Calculated properties

Q: What does r2SCAN+rVV10 give for RhSnTe4 (No. 12)?
A: The mean Bader charge (Rh) is -0.15 e, the mean Bader charge (Sn) is 0.78 e and the mean Bader charge (Te) is -0.16 e.

Task: estimate the r2SCAN result for ScZrFeIr (No. 216).
Answer: states at the Fermi level per eV per atom of its element (Sc 3d) 0.17, states at the Fermi level per eV per atom of its element (Zr 4d) 0.24, states at the Fermi level per eV per atom of its element (Fe 3d) 0.45 and states at the Fermi level per eV per atom of its element (Ir 5d) 0.16

Task: estimate the r2SCAN result for Ni5Zn4 (No. 139).
Answer: unscreened plasma energy of free electrons 3.93 eV, least unscreened plasma energy over polarisations 3.67 eV, lowest plasmon 12.01 eV, plasmonic quality −ε1/ε2 at 633 nm 0.67, sunlight absorbed by an opaque piece 34 % and daylight through a 10 nm film 28 %

Task: estimate the r2SCAN result for ScPd2Au (P4/mmm).
Answer: elastic constant (C11) 217 GPa, elastic constant (C12) 136 GPa, elastic constant (C13) 124 GPa, elastic constant (C33) 230 GPa, elastic constant (C44) 76.9 GPa and elastic constant (C66) 89.7 GPa